Co1 Ir1 Mn4 [P4/mmm] by r2SCAN => bulk elastic modulus 138 GPa
TiNb2O6 [P42/mnm] by r2SCAN+U+rVV10 => bulk elastic modulus 252 GPa
Al1 Fe4 Ta2 V1 [P4/mmm] by r2SCAN => bulk elastic modulus 189 GPa
WReCN [P63/mmc] by r2SCAN => bulk elastic modulus 402 GPa
Al2 Co1 Mn1 Ni2 [P4/mmm] by r2SCAN => bulk elastic modulus 169 GPa
MnInF5 [Pbam] by r2SCAN+U => bulk elastic modulus 73 GPa
B9 C1 Ti5 [Amm2] by r2SCAN => bulk elastic modulus 266 GPa
K3DyF6 [P21/c] by r2SCAN => bulk elastic modulus 35 GPa
Ag4 Cd1 Fe2 O8 Sn1 [C2/m] by r2SCAN => bulk elastic modulus 131 GPa
Be2 N2 O1 Si1 [Cmc21] by r2SCAN => bulk elastic modulus 228 GPa
Au1 Bi1 In2 [P-3m1] by r2SCAN+rVV10 => bulk elastic modulus 63 GPa
La1 N8 Ti4 Y2 [I4/mmm] by r2SCAN => bulk elastic modulus 168 GPa
Mo1 Nb1 O4 [Cmmm] by r2SCAN+U => bulk elastic modulus 222 GPa
Os2 Ru2 Sb2 Ti3 [R-3m] by r2SCAN => bulk elastic modulus 55 GPa
Mo1 O6 Zn3 [R3] by r2SCAN => bulk elastic modulus 97 GPa
VMn [Pm-3m] by r2SCAN => bulk elastic modulus 89 GPa
O1 Zr3 [P63/mcm] by r2SCAN => bulk elastic modulus 133 GPa
Cd4 Cu1 Ni3 Zn4 [Pm] by r2SCAN+rVV10 => bulk elastic modulus 122 GPa
N4 Ti3 V1 [P63/mmc] by r2SCAN => bulk elastic modulus 275 GPa
AlVO4 [P-1] by r2SCAN => bulk elastic modulus 172 GPa
I4 Na2 V1 [I41/amd] by r2SCAN+U+rVV10 => bulk elastic modulus 18 GPa
Al1 Cu2 Fe1 O4 [R-3m] by r2SCAN+U => bulk elastic modulus 170 GPa
B10 C2 Ti7 [Immm] by r2SCAN => bulk elastic modulus 264 GPa
α-cristobalite aluminum phosphate by r2SCAN => bulk elastic modulus 13 GPa [expt.: AlPO4 (phase not stated): bulk modulus 36 GPa]